Calculated properties

a rhombohedral Cs4MgF6(12-32) slab (space group R-3c, no. 167) was studied in r2SCAN+rVV10, where its surface formation energy equals 0.38 J m⁻². a monoclinic Ag2MgSnS4(0 3 2) slab (space group Pc, no. 7) was studied in r2SCAN+rVV10, where its surface formation energy equals 0.55 J m⁻². The (0001) surface of TlCu3Se3 (space group R-3) was studied in r2SCAN, where its surface formation energy equals 0.17 J m⁻². a brownmillerite barium indate(3 1 0) slab was studied in r2SCAN (remark: may be polar), where its surface formation energy equals 1.08 J m⁻². A (1 0 0)-oriented surface of tetragonal tristrontium silicate (Sr3SiO5) (space group I4/mcm, no. 140) was studied in r2SCAN, where its surface formation energy equals 1.13 J m⁻². Within r2SCAN, the (0001) surface of La2Ru (space group R-3m) is found to have a surface formation energy of 0.32 J m⁻². Within r2SCAN+U, a triclinic Ba8Ca8Mo7TeF56(0 2 -1) slab (space group P1, no. 1) is found to have a surface formation energy of 0.49 J m⁻². Within r2SCAN, a rutile hafnium oxide(1 1 0) slab is found to have a surface formation energy of 1.26 J m⁻². an orthorhombic Sn15GeO32(0 1 1) slab (space group Fmmm, no. 69) was studied in r2SCAN, where its surface formation energy equals 1.43 J m⁻². a hexagonal HoCuAl(11-21) slab (space group P-62m, no. 189) was studied in r2SCAN, where its surface formation energy equals 1.41 J m⁻². Within r2SCAN+rVV10, a (3 0 1)-oriented surface of argutite (germanium dioxide) is found to have a surface formation energy of 1.74 J m⁻². a hexagonal Rh7B3(10-12) slab (space group P63mc, no. 186) was studied in r2SCAN, where its surface formation energy equals 2.24 J m⁻². Within r2SCAN+rVV10, a monoclinic TlBrF(1 0 0) slab (space group Pm, no. 6) (remark: may be polar) is found to have a surface formation energy of 0.23 J m⁻². Within r2SCAN, a tetragonal Hf2TiN3(0 0 1) slab (space group I4/mmm, no. 139) is found to have a surface formation energy of 1.28 J m⁻². a tetragonal LiCd2InS4(1 0 1) slab (space group I-42m, no. 121) was studied in r2SCAN, where its surface formation energy equals 0.56 J m⁻². Within r2SCAN+rVV10, a monoclinic PdSnSe3(2 0 -3) slab (space group C2/m, no. 12) is found to have a surface formation energy of 0.20 J m⁻². a tetragonal TaIr2Zn(1 1 2) slab (space group I4/mmm, no. 139) was studied in r2SCAN, where its surface formation energy equals 2.27 J m⁻². Within r2SCAN, the (110) surface of Li15Ge4 (space group I-43d) is found to have a surface formation energy of 0.63 J m⁻². a trigonal InGa3Se4(11-20) slab (space group P3m1, no. 156) was studied in r2SCAN+rVV10, where its surface formation energy equals 0.78 J m⁻². Within r2SCAN, a tetragonal TiBe4(1 1 4) slab (space group I4/mmm, no. 139) is found to have a surface formation energy of 2.48 J m⁻². a monoclinic AgSbTe(2 0 1) slab (space group C2/m, no. 12) was studied in r2SCAN, where its surface formation energy equals 0.21 J m⁻². a tetragonal ZrTaN(0 0 1) slab (space group P4/nmm, no. 129) was studied in r2SCAN, where its surface formation energy equals 1.77 J m⁻². a rhombohedral CaCdO2(10-14) slab (space group R-3m, no. 166) was studied in r2SCAN+rVV10, where its surface formation energy equals 0.94 J m⁻². Within r2SCAN, a hexagonal Zr3Nb2Ga3(10-10) slab (space group P63/mcm, no. 193) is found to have a surface formation energy of 2.07 J m⁻².